alpha-trigermanium tetranitride, Ga-for-Ge substitution by the study of a defect in HSE06 (with r2SCAN's lattice and size correction) -> donor level below the CBM (HSE06) 3.81 eV, acceptor transition level of the defect above the valence band maximum (HSE06) 0.80 eV, HSE06 trap depth of the deepest defect level, relative to the nearest band edge 0.80 eV
Zr5Ti7O24 (zirconium titanium oxide) in Pc, Ta-for-Ti substitution by the study of a defect in HSE06 (with r2SCAN's lattice and size correction) -> donor level below the CBM (HSE06) 0.83 eV, HSE06 trap depth of the deepest defect level, relative to the nearest band edge 0.83 eV
Ca2WO5 (calcium tungsten oxide) in P2_1/c, interstitial Sr by the study of a defect in HSE06 (with r2SCAN's lattice and size correction) -> donor level below the CBM (HSE06) 0.42 eV, acceptor transition level of the defect above the valence band maximum (HSE06) 3.89 eV, HSE06 trap depth of the deepest defect level, relative to the nearest band edge 0.75 eV
AlCdSbSe in R3m, C-for-Al substitution by the study of a defect in HSE06 (with r2SCAN's lattice and size correction) -> donor level below the CBM (HSE06) 0.07 eV, HSE06 trap depth of the deepest defect level, relative to the nearest band edge 0.07 eV
beta-gallium sesquioxide in C2/m, Si-for-Ga substitution by a hydrogen-like model (on r2SCAN's band mass) (remark: a hydrogen-like estimate) -> donor level below the CBM (HSE06) 0.03 eV, HSE06 trap depth of the deepest defect level, relative to the nearest band edge 0.03 eV
CuHg2BSe4 in I-4, interstitial Hg by a hydrogen-like model (on r2SCAN's band mass) (remark: a hydrogen-like estimate) -> donor level below the CBM (HSE06) 0.00 eV, HSE06 trap depth of the deepest defect level, relative to the nearest band edge 0.01 eV
CdGa2SnAs4 (cadmium gallium tin arsenide) in I-42m, Ge-for-Cd substitution by a hydrogen-like model (on r2SCAN+rVV10's band mass) (remark: a hydrogen-like estimate) -> donor level below the CBM (HSE06) 0.00 eV, HSE06 trap depth of the deepest defect level, relative to the nearest band edge 0.01 eV
ordered ZnTe0.25Se0.75 in R3m, B-for-Zn substitution by a hydrogen-like model (on r2SCAN+rVV10's band mass) (remark: a hydrogen-like estimate) -> donor level below the CBM (HSE06) 0.02 eV, HSE06 trap depth of the deepest defect level, relative to the nearest band edge 0.02 eV
ordered GeSe0.875S0.125 in P-1, Sc-for-Ge substitution by the study of a defect in HSE06 (with r2SCAN+rVV10's lattice and size correction) -> donor level below the CBM (HSE06) 0.05 eV, HSE06 trap depth of the deepest defect level, relative to the nearest band edge 0.05 eV
Ca2HfO4 (calcium hafnium oxide) in Pbam, Ir-for-Hf substitution by the study of a defect in HSE06 (with r2SCAN's lattice and size correction) -> donor level below the CBM (HSE06) 3.45 eV, acceptor transition level of the defect above the valence band maximum (HSE06) 2.86 eV, HSE06 trap depth of the deepest defect level, relative to the nearest band edge 2.62 eV
Na3ErV2O8 (sodium erbium vanadium oxide) in P2_1/c, Cu-for-Na substitution by the study of a defect in HSE06 (with r2SCAN's lattice and size correction) (remark: 4f levels left out) -> donor level below the CBM (HSE06) 2.10 eV, HSE06 trap depth of the deepest defect level, relative to the nearest band edge 2.10 eV
Al2WO6 in P-31m, Ni on Al's site by the study of a defect in HSE06 (with r2SCAN's lattice and size correction) -> donor level below the CBM (HSE06) 3.00 eV, acceptor transition level of the defect above the valence band maximum (HSE06) 0.97 eV, HSE06 trap depth of the deepest defect level, relative to the nearest band edge 0.97 eV
hexagonal GST147, Bi-for-Ge substitution by a hydrogen-like model (on r2SCAN+rVV10's band mass) (remark: a hydrogen-like estimate) -> donor level below the CBM (HSE06) 0.00 eV, HSE06 trap depth of the deepest defect level, relative to the nearest band edge 0.00 eV
chalcopyrite SnBeP2, interstitial Ni by the study of a defect in HSE06 (in r2SCAN's lattice) -> donor level below the CBM (HSE06) 1.09 eV, HSE06 trap depth of the deepest defect level, relative to the nearest band edge 0.56 eV
Bi10Mo3O24 (bismuth molybdenum oxide) in C2, Nb-for-Bi substitution by the study of a defect in HSE06 (with r2SCAN's lattice and size correction) -> donor level below the CBM (HSE06) 0.78 eV, HSE06 trap depth of the deepest defect level, relative to the nearest band edge 1.20 eV
ordered Hf0.75Zr0.25O2 in P1, vanadium-for-Zr substitution by the study of a defect in HSE06 (with r2SCAN's lattice and size correction) -> donor level below the CBM (HSE06) 4.15 eV, acceptor transition level of the defect above the valence band maximum (HSE06) 2.37 eV, HSE06 trap depth of the deepest defect level, relative to the nearest band edge 2.37 eV
wurtzite ZnO in P63mc, Cu on Zn's site by the study of a defect in HSE06 (with r2SCAN's lattice and size correction) -> donor level below the CBM (HSE06) 2.34 eV, HSE06 trap depth of the deepest defect level, relative to the nearest band edge 0.19 eV
Ba3Ho2O6 (barium holmium oxide) in I4/mmm, Zr-for-Ho substitution by the study of a defect in HSE06 (with r2SCAN's lattice and size correction) (remark: 4f levels left out) -> donor level below the CBM (HSE06) 0.50 eV, acceptor transition level of the defect above the valence band maximum (HSE06) 3.99 eV, HSE06 trap depth of the deepest defect level, relative to the nearest band edge 0.50 eV
ordered Hf0.875Zr0.125O2 in P-1, Cr-for-Zr substitution by the study of a defect in HSE06 (with r2SCAN's lattice and size correction) -> donor level below the CBM (HSE06) 4.88 eV, acceptor transition level of the defect above the valence band maximum (HSE06) 1.46 eV, HSE06 trap depth of the deepest defect level, relative to the nearest band edge 1.46 eV
ordered In0.5Ga0.5As0.5P0.5 in R3m, Sb-for-Ga substitution by the study of a defect in HSE06 (with r2SCAN+rVV10's lattice and size correction) -> donor level below the CBM (HSE06) 0.35 eV, HSE06 trap depth of the deepest defect level, relative to the nearest band edge 0.35 eV
ordered Hg0.5Cd0.5Te0.5S0.5 in R3m, Cd self-interstitial by a hydrogen-like model (on r2SCAN+rVV10's band mass) (remark: a hydrogen-like estimate) -> donor level below the CBM (HSE06) 0.01 eV, HSE06 trap depth of the deepest defect level, relative to the nearest band edge 0.03 eV
cubic diindium trioxide, Ru-for-In substitution by the study of a defect in HSE06 (with r2SCAN's lattice and size correction) -> donor level below the CBM (HSE06) 0.25 eV, HSE06 trap depth of the deepest defect level, relative to the nearest band edge 1.23 eV
ordered Sc2Se0.5S2.5 in C2/m, Sc self-interstitial by a hydrogen-like model (on r2SCAN's band mass) (remark: a hydrogen-like estimate) -> donor level below the CBM (HSE06) 0.02 eV, HSE06 trap depth of the deepest defect level, relative to the nearest band edge 0.16 eV
ZB indium monoarsenide, Ge-for-In substitution by a hydrogen-like model (on r2SCAN+rVV10's band mass) (remark: a hydrogen-like estimate) -> donor level below the CBM (HSE06) 0.00 eV, HSE06 trap depth of the deepest defect level, relative to the nearest band edge 0.00 eV